Computed values

Crystal & Symmetry & System & Functional & Remark & Result \\
\hline
amorphous phase of In-Ga-Zn-O with 1:1:2 cation stoichiometry & - & O atom (bonded to 2 In and 2 Zn; 3.63 Å from the defect) at two interstitial H from a split H2 (charge 0; as one H on metal and a hydroxyl; the metals nearest to either H are Zn at 1.6 Å, Zn at 2.5 Å, In at 2.6 Å, In at 2.6 Å and In at 2.8 Å) & HSE06 on r2SCAN geometries & such values missed their lab check; a learned potential made the glass & ¹⁷O quadrupolar coupling constant C_Q -1.97 MHz \\
the aqueous cleavage of the Ge-O bond of Ge(OH)3-OSiH3 (a cluster model of SiGe's oxide) by water & - & 1 further explicit water, in pure water, associative path & PBE0-D3(BJ)/SMD//B3LYP-D4 & this method missed its lab check; in ωB97M-V/SMD it lies below a neighboring minimum, so is no barrier from that side & ΔG‡(TS1) vs. separated reactants (Ge–O formation, 25 °C) 32.4 kJ/mol \\
fluorinated bixbyite Y2O3(111), with 3.1 F per nm² & - & reaction Y* + 3 F* + 3 SiH4(g) → Y vacancy + YH3(g) + 3 SiH3F(g) at a top Y atom (originally bonded to 3 O and 3 F), 1.94 nm² cell & rev-vdW-DF2//r2SCAN+rVV10 & r2SCAN+rVV10 missed its lab check on which materials etch & overall reaction energy per atom removed 11.96 eV \\
the reaction HCOOH* → HCO* + OH* on Mo(321) precovered with 1.2 PhEt per nm² & - & 1.67 nm² cell, PhEt: ethylbenzene & RPBE//rev-vdW-DF2 & the clean surface's cell may differ in width & transition-state destabilisation relative to the clean surface, both energies referenced to the gas (positive = less stable) 0.00 eV \\
[Y(C$_{6}$H$_{6}$O$_{7}$)(H$_{2}$O)$_{5}$]+ (solvent: water) & - & square antiprismatic, singlet, ligand bound by 1 alcohol OH and 2 carboxyl O, protonated at carboxyl O and coordinated alcohol O; ligand, in any protonation state: citrate & ωB97M-V/SMD//B3LYP-D4 with no outer waters & - & lowest Wiberg bond index (WBI) among the Y–carboxyl O bonds 0.40; largest Wiberg index of the Y–O bonds to carboxyl donor atoms 0.42; Wiberg bond order between Y and the ligand's alcohol OH 0.28; minimum Y–water Wiberg bond order 0.29; maximum Y–OH₂ Wiberg bond index 0.32 \\
Ru(acac)3(ads) on Ru(0001) at a precoverage of 13.2 Al nm⁻² & - & 1.59 nm² cell, acac: acetylacetonate & RPBE//rev-vdW-DF2 & the same calculation in rev-vdW-DF2 missed its lab check on clean surfaces; the surface itself rearranges; the search may have missed a lower arrangement of the layer & E$_{ad}$ (negative = bound) 1.16 eV; change in adsorption energy relative to the clean surface (positive = weaker binding) 0.11 eV \\
a-In-Zn-O (cation ratio In:Zn = 1:5) & - & O atom (bonded to 1 In and 3 Zn at 1.88 to 2.22 Å), defect-free quenched configuration #6 & HSE06 on r2SCAN geometries & such values missed their lab check; a learned potential made the glass; the sign means little, as η is near 1 & ¹⁷O quadrupolar coupling constant C_Q 1.30 MHz \\
zinc blende GaAs & F-43m, No. 216 & pair made of Zn incorporated on the Ga sublattice and a vacant As site (ZnGa–VAs), spin state with total moment 0 μB for defect charge 0 and 1 μB for defect charge -1, metastable form of the defect at charge 0 & HISS & one charge is never the lowest (negative U); such barriers missed their lab check, and real ones can be far lower & classical e⁻ capture barrier (CCD curve crossing, q$_{initial}$ = 0) 0.01 eV; ΔE$_{b}$ for e⁻ capture (Marcus), initial charge state 0 0.00 eV; Marcus barrier for hole capture in charge state -1 0.40 eV \\
Ru interface diffusion at the Cu(111) ∥ β-Si$_{3}$N$_{4}$(0001) CSL interface & - & 9:1 surface unit cells, twist angle 0°, in-plane strain in Si$_{3}$N$_{4}$ of -0.3% and -0.3% & DFT (r2SCAN) & this method missed its lab check; an idealized interface & migration energy of the Ru–vacancy pair on Cu sites along [-101] 1.68 eV; migration energy of the Ru–vacancy pair on Cu sites along [1-21] 1.68 eV \\
ZrF$_{3}$-NHZr(OH)$_{3}$ + OH⁻ reaction in water (Zr–N cleavage, cluster model of an oxidized Zr nitride surface) & - & extra explicit H2O: 3, etchant: 1 mol/L, reaction type: hydrolysis & LC-ωPBE-D3(BJ)/SMD//B3LYP-D4 & this method missed its lab check; the change with temperature is unreliable; the metal has fewer neighbors than in many solids, so may react far more easily than its film; the metal may hold too few waters; ωB97M-V's barriers on metals are below measured ones; forms with a further bridge, which can be much lower, were left out & log10 of the pseudo-first-order Eyring rate constant per bond in s⁻¹ at 80 °C and 1 mol/L etchant 0.1 \\
bulk NiF2 & P42/mnm & etch reaction NiF2(s) + 2 NH3(g) → NiF2(NH3)2(g) & ωB97M-V//r2SCAN+rVV10 & only r2SCAN+rVV10 has a lab check's verdict; a structure isn't fully relaxed; another spin state is close in energy & overall reaction energy per atom removed 1.20 eV \\
NH$_{2}$ on the (0001) surface of low quartz, α-SiO$_{2}$, with 9.7 F per nm² & - & molecular adsorption, coverage 0.70 nm⁻² & r2SCAN+rVV10 & - & E$_{def}$(surface) 1.03 eV; energy cost of distorting the adsorbate from its free geometry to its adsorbed geometry 0.05 eV; interaction energy (E$_{int}$) of the distorted fragments, adsorbate and surface -1.54 eV; non-local dispersion part of the adsorption energy -0.12 eV; change in zero-point energy upon adsorption 0.15 eV; top harmonic vibrational wavenumber of the adsorbate 3547 cm⁻¹ \\
nitrogen dangling bond with two Ga neighbours and one Al neighbour plus an added H atom, near the interface of Si$_{3}$N$_{4}$ grown on the polar faces of Al$_{0.25}$Ga$_{0.75}$N & - & depth 1.0 Å in the Al$_{0.25}$Ga$_{0.75}$N, N-polar (000-1) face against Si$_{3}$N$_{4}$, interface 2 & HISS & one site in one model; the defect moves or rebonds away from this site; a lower structure may be missing; not checked against measurements & final-minus-initial energy of the passivation reaction, exchanging atoms with molecular H$_{2}$, at E$_{F}$ = E$_{v}$ + E$_{g}$/2 of Al$_{0.25}$Ga$_{0.75}$N -1.32 eV \\
B1 MgO & - & Nb incorporated on the Mg sublattice (NbMg), μ$_{tot}$(q = +3) = 0 μB, μ$_{tot}$(q = +2) = 1 μB & HISS & - & ΔQ (+3/+2) 1.12 amu^½ Å; maximum atomic displacement between charge states +3 and +2 0.11 Å \\
amorphous phase of In-Ga-Zn-O with 3:1:1 cation stoichiometry & - & Ga atom (bonded to 5 O at 1.85 to 2.23 Å), defect-free quenched configuration #7 & HSE06 on r2SCAN geometries & such values missed their lab check; a learned potential made the glass & ⁷¹Ga quadrupolar coupling constant C_Q 13.8 MHz \\
zinc blende InP & - & Os incorporated on the In sublattice (OsIn), charge +1, atom: In with 4 P at 2.55 to 2.64 Å, 4.1 Å from the defect & HSE06 ΔSCF on r2SCAN geometries & such values missed their lab check, which had only other elements; one k-point can split like atoms by about 0.3 eV & ΔE$_{B}$(In 3d) relative to the perfect crystal 0.19 eV \\
H-covered InN(0001) with a 2×2 N-adatom reconstruction & - & reaction GaCl3(g) + H* → GaCl2* + HCl(g) (exchange with a surface group; the molecule's Cl atom bonds to the surface group's H atom, and the rest of the molecule stays on the surface) at a surface N adatom, slab model with a 1.30 nm² lateral cell & r2SCAN+rVV10 & not checked against measurements & E$_{ads}$ before reaction (negative = bound) -3.14 eV; reaction energy with both reactants and products at infinite separation 0.13 eV \\
RuO on Al/Ru-terminated RuAl(110) & - & - & rev-vdW-DF2 & some starts fell apart, so it may be short-lived & shortest Ru_ads–Ru_surf distance 2.38 Å; closest Ru(ads)–Al(surf) contact 2.67 Å; length of the Ru–O bond in the adsorbed state 1.70 Å \\
H-decorated N dangling bond with two Si neighbours near the interface of Si$_{3}$N$_{4}$ on the polar surfaces of GaN & - & 4.6 Å deep in a-Si$_{3}$N$_{4}$ on N-face GaN (000-1), interface 2 & hybrid DFT (HSE06) & one site in one model; shallow levels aren't counted; a lower structure may be missing; a form with H as a separate proton is probably lower & equilibrium defect charge state across the full band gap of GaN 0.00 e \\
NiSi$_{2}$ & Fm-3m, No. 225 & Nb incorporated on the Si sublattice (NbSi) & DFT (r2SCAN) & not checked against measurements & heat of solution of niobium (references: bulk Nb and bulk Si) 0.63 eV \\
SiH$_{2}$I$_{2}$* → SiHI$_{2}$* + H* step on Co/Si-terminated CoSi(100) carrying 0.6 preadsorbed 1,4-diisopropyl-1,4-diazabutadiene (iPr-dad) ligands per nm² & - & 1.56 nm² cell, iPr-dad: 1,4-diisopropyl-1,4-diazabutadiene & optB88-vdW//rev-vdW-DF2 & the same calculation in rev-vdW-DF2 missed its lab check on clean surfaces' barriers; the clean surface's value is doubtful; the clean surface's cell may differ in width & transition-state destabilisation relative to the clean surface, both energies referenced to the gas (positive = less stable) -0.45 eV \\
the gas-phase protolysis Ga(CH3O)F2 + CH3OH → Ga(CH3O)2F + HF & - & - & collision-limit rate theory on CCSD(T)//ωB97X-D3(BJ) & the same calculation in ωB97M-V missed its lab check on rates; no saddle was found, and the real rate may be far lower & common logarithm of an upper bound on the second-order rate coefficient in cm³ molecule⁻¹ s⁻¹ at 100 °C in the infinite-pressure limit -13.2; common logarithm of an upper bound on the second-order rate coefficient in cm³ molecule⁻¹ s⁻¹ at 200 °C in the infinite-pressure limit -12.6; common logarithm of an upper bound on the second-order rate coefficient in cm³ molecule⁻¹ s⁻¹ at 300 °C in the infinite-pressure limit -12.3; common logarithm of an upper bound on the second-order rate coefficient in cm³ molecule⁻¹ s⁻¹ at 400 °C in the infinite-pressure limit -12.0 \\
the aqueous cleavage of the Ti-O bond of Ti(OH)3-OTi(OH)3 (a cluster model of TiO2) by water & - & no further explicit waters, etchant at 1 mol/L, hydrolysis & r2SCAN-D4/SMD//B3LYP-D4 & this method missed its lab check; the metal has fewer neighbors than in many solids, so may react far more easily than its film; the metal may hold too few waters; ωB97M-V's barriers on metals are below measured ones; forms with a further bridge, which can be much lower, were left out & Gibbs free energy barrier at 25 °C (largest rise from the reactants or any preceding minimum) 43.5 kJ/mol; base-10 logarithm of the per-bond Eyring rate (s⁻¹) in neat water at 25 °C 5.2 \\
clean AlAs(001) c(4×4)β & - & reaction Sb2(g) → Sb2* (adsorption of a growth species), simulation box cross-sectional area: 1.28 nm2 & HSE06-D3(BJ)//r2SCAN+rVV10 & not checked against measurements; a bond of the slab itself opens; includes a rearrangement of the surface & E$_{ad}$ (negative if bound) -2.56 eV \\
Ta$_{2}$O$_{5}$ with an amorphous structure & - & reaction Ta-O + H2S → Ta-SH + H-O of one molecule with one Ta-O bond, for one 1.84 Å Ta–O bond chosen for its low-energy transition state, attacked Ta coordinated by 6 O, leaving O by 2 Ta, Ta–O–Ta angle 141° & PBE0-D3(BJ) on r2SCAN+rVV10 geometries & a learned potential made the glass; the attacked bond doesn't fully break & theoretical cell bandgap at the Γ point after the reaction 4.28 eV \\
TiHI$_{3}$ + H$_{2}$ → TiH$_{2}$I$_{2}$ + HI (gas-phase protonolysis) & - & - & collision-limit rate theory on ωB97M-V//ωB97X-D3(BJ) & this method missed its lab check on rates; no saddle was found, and the real rate may be far lower; the pair may lose H2 instead & common logarithm of an upper bound on the second-order rate coefficient in cm³ molecule⁻¹ s⁻¹ at 100 °C in the infinite-pressure limit -30.6; common logarithm of an upper bound on the second-order rate coefficient in cm³ molecule⁻¹ s⁻¹ at 200 °C in the infinite-pressure limit -25.6; common logarithm of an upper bound on the second-order rate coefficient in cm³ molecule⁻¹ s⁻¹ at 300 °C in the infinite-pressure limit -22.4; common logarithm of an upper bound on the second-order rate coefficient in cm³ molecule⁻¹ s⁻¹ at 400 °C in the infinite-pressure limit -20.1 \\
InAlP2 & P-4m2 & Fe on In's site & DD-RSH-CAM & this method missed its lab check on levels & photoluminescence linewidth at 300 K for recombination of a conduction-band electron with the defect in charge state 0 0.25 eV \\
diamond-cubic Ge & Fd-3m, No. 227 & pair made of a substitutional C dopant and a substitutional N dopant (CGe–NGe), at the measured lattice, charge 0, spin 1/2, about C3v symmetry, nucleus: Ge with 4 Ge at 2.45 Å, 7.51 Å from the atom with the most spin, mean of 3 alike & DD-PBE0 on HSE06 geometries & - & site spin magnetisation (Voronoi-cell integration) 0.007 electrons \\
fluorinated (-111)-oriented slab of monoclinic HfO$_{2}$ with 18.3 × 10¹⁴ fluorine atoms per cm² & - & ligand transfer F* + Al(CH3)3 → CH3* + AlF(CH3)2, which hands CH3 to a top Hf atom (originally bonded to 5 F and 3 O; already with 1 CH3 in place of as many F), periodic surface cell, 1.31 nm² in area & r2SCAN+rVV10 & this method missed its lab check on barriers; a higher saddle may lie on the way; a surface atom is also pulled from its site; the starting surface has a lower form; the surface is metastable, as it has a lower form & activation energy from the adsorbed state 0.83 eV; saddle-point energy relative to the separated reactants 0.01 eV; energy barrier of the back reaction from the adsorbed products 1.47 eV \\
4H-SiC(000-1) slab whose top-layer C atoms are each capped with a single H & - & etch step (*Si)3CH + HF(g) + HF(g) → (*Si)3CF + HF(g) + H2(g) (HF replacing H, with a second HF as the proton's relay), simulation box with 0.98 nm² in-plane area & r2SCAN+rVV10 & on the hexagonally stacked one of this polytype's two terraces & vacuum-aligned HOMO level of the starting slab -4.09 eV; vacuum-referenced lowest unoccupied eigenvalue of the slab prior to the step -1.16 eV; E$_{HOMO}$ − E$_{vac}$ of the slab (after the step, any gaseous product desorbed) -4.50 eV; bottom of the slab's unoccupied states relative to vacuum at the end of the step, with any evolved gas removed -1.63 eV \\
the transition state of the gas-phase protolysis Ni(CH2CHCH2)Cp + HBr → NiCpBr + CH3CHCH2 & - & triplet path & ωB97X-D3(BJ) & - & distance between the Ni and C atoms of the bond being broken 2.09 Å; order of the breaking nickel-carbon bond from Mayer analysis 1.45; distance between the H and Br atoms of the bond being broken 1.45 Å; order of the breaking hydrogen-bromine bond from Mayer analysis 0.87; d(Ni–Br) of the forming bond 3.02 Å; Mayer bond order (MBO) of the Ni–Br bond being formed 0.17 \\
gaseous ReMe3 & - & name: trimethylrhenium & binary-encounter-Bethe (BEB) theory on G0W0 levels//ωB97X-D3(BJ) & not checked against measurements & electron-impact TICS at 50 eV 17.8 Å²; electron-impact TICS at 70 eV 18.2 Å²; electron-impact TICS at 100 eV 17.3 Å²; electron-impact TICS at 200 eV 13.3 Å²; electron-impact TICS at 500 eV 7.63 Å²; electron-impact TICS at 1000 eV 4.59 Å² \\